Calculated properties

ZrRbCsCl6 (F-43m, #216), neutral rubidium vacancy (VRb), 36-atom supercell by DFT-PBE → mean outward relaxation of the nearest neighbours around the defect 0.095 Å, max. displacement of host atoms 0.097 Å
AlPt2Mg3 (Fd-3m, #227), neutral magnesium vacancy (VMg), 24-atom supercell by DFT-PBEsol → mean outward relaxation of the nearest neighbours around the defect -0.029 Å, max. displacement of host atoms 0.087 Å
ordered Ge0.2Si0.8 (Cm, #8), neutral silicon vacancy (VSi) (site 2 of 5), 30-atom supercell by DFT-PBEsol → mean outward relaxation of the nearest neighbours around the defect -0.398 Å, max. displacement of host atoms 0.459 Å
SnTiZr2N4Cl4 (Fmm2, #42), neutral titanium on the zirconium site (TiZr), 36-atom supercell by PBE+D3(BJ) → mean outward relaxation of the nearest neighbours around the defect -0.052 Å, max. displacement of host atoms 0.188 Å
BaSrZrTiO6 (F-43m), neutral Sr vacancy, 40-atom cell by DFT-r2SCAN → mean outward relaxation of the nearest neighbours around the defect 0.125 Å, max. displacement of host atoms 0.126 Å
3R-MoTe2 (R3m), neutral Mo vacancy, 36-atom cell by r2SCAN+rVV10 → mean outward relaxation of the nearest neighbours around the defect -0.157 Å, max. displacement of host atoms 0.298 Å
MoHfSe3Te (P3m1, #156), neutral tellurium on the molybdenum site (TeMo), 24-atom supercell by rev-vdW-DF2 → mean outward relaxation of the nearest neighbours around the defect 0.177 Å, max. displacement of host atoms 0.243 Å
MoSiC2 (P63mc, #186), neutral carbon vacancy (VC) (next to 3 Mo and 1 Si), 32-atom supercell by DFT-PBE → mean outward relaxation of the nearest neighbours around the defect 0.060 Å, max. displacement of host atoms 0.588 Å
Zr4C3N (Pm-3m, #221), neutral carbon vacancy (VC), 32-atom supercell by DFT-PBE → mean outward relaxation of the nearest neighbours around the defect 0.087 Å, max. displacement of host atoms 0.091 Å
delafossite CoPdO2, neutral palladium vacancy (VPd), 28-atom supercell by DFT-PBE → mean outward relaxation of the nearest neighbours around the defect 0.030 Å, max. displacement of host atoms 0.030 Å
LaP5 (P21/m), neutral P vacancy (5-fold site), 36-atom cell by DFT-PBEsol → mean outward relaxation of the nearest neighbours around the defect -0.297 Å, max. displacement of host atoms 0.598 Å
In2GaAlN4 (P3m1), neutral N vacancy (next to 3 Al and 1 Ga), 32-atom cell by DFT-PBE → mean outward relaxation of the nearest neighbours around the defect 0.062 Å, max. displacement of host atoms 0.175 Å
ordered In0.75Ga0.25Te0.5Se0.5 (P3m1, #156), neutral indium on the tellurium site (InTe) (next to 3 In), 32-atom supercell by PBE+D3(BJ) → mean outward relaxation of the nearest neighbours around the defect -0.305 Å, max. displacement of host atoms 0.324 Å
Zn2MgTe3 (Cm, #8), neutral tellurium vacancy (VTe) (site 1 of 6), 36-atom supercell by DFT-r2SCAN → mean outward relaxation of the nearest neighbours around the defect -0.012 Å, max. displacement of host atoms 1.281 Å
GaB2As3 (Cm, #8), neutral arsenic vacancy (VAs) (3-fold site), 30-atom supercell by DFT-r2SCAN → mean outward relaxation of the nearest neighbours around the defect 0.031 Å, max. displacement of host atoms 2.529 Å
Ge3Si3N8 (Pm), neutral Si vacancy (site 2 of 3), 28-atom cell by DFT-PBEsol → mean outward relaxation of the nearest neighbours around the defect 0.160 Å, max. displacement of host atoms 0.228 Å
Ge (P-3m1, #164), neutral vacancy (VGe), 36-atom supercell by DFT-PBEsol → mean outward relaxation of the nearest neighbours around the defect -0.366 Å, max. displacement of host atoms 0.459 Å
Al2InPAs2 (Cm, #8), neutral arsenic vacancy (VAs), 30-atom supercell by DFT-PBE → mean outward relaxation of the nearest neighbours around the defect -0.167 Å, max. displacement of host atoms 0.479 Å
Sc6InN7 (C2/m), neutral Sc vacancy (site 3 of 3), 42-atom cell by DFT-PBEsol → mean outward relaxation of the nearest neighbours around the defect 0.146 Å, max. displacement of host atoms 0.154 Å
Ge2SiN4 (Pm, #6), neutral nitrogen vacancy (VN) (site 6 of 8), 28-atom supercell by DFT-PBEsol → mean outward relaxation of the nearest neighbours around the defect -0.101 Å, max. displacement of host atoms 0.120 Å
NaS (P31m), neutral S vacancy (site 2 of 2), 36-atom cell by DFT-PBE → mean outward relaxation of the nearest neighbours around the defect -0.168 Å, max. displacement of host atoms 0.355 Å
Hf2ZrTi2N5 (C2/m), neutral N vacancy (next to 3 Hf, 2 Ti and 1 Zr), 30-atom cell by DFT-r2SCAN → mean outward relaxation of the nearest neighbours around the defect 0.061 Å, max. displacement of host atoms 0.130 Å
ordered PbHf0.5Ti0.5O3 (P4mm, #99), neutral oxygen vacancy (VO) (next to 1 Hf and 1 Ti), 30-atom supercell by DFT-PBEsol → mean outward relaxation of the nearest neighbours around the defect 0.082 Å, max. displacement of host atoms 0.244 Å
ordered In0.5Ga0.5P (P3m1, #156), neutral phosphorus vacancy (VP) (site 6 of 6), 36-atom supercell by DFT-PBE → mean outward relaxation of the nearest neighbours around the defect -0.285 Å, max. displacement of host atoms 0.376 Å